[PET-OMat-S (machine-learned potential)] Ag4CuNi4 (space group C2/m): formation energy = 0.1 eV/atom
[PBEsol] C3Nb2Zr (space group Immm): formation energy = -0.7 eV/atom
[MACE-MPA-0 (machine-learned potential)] CrMoN4Ti2 (space group P3m1): formation energy = -0.9 eV/atom
[r2SCAN] Cu2In2S3Te (space group C2): formation energy = -0.6 eV/atom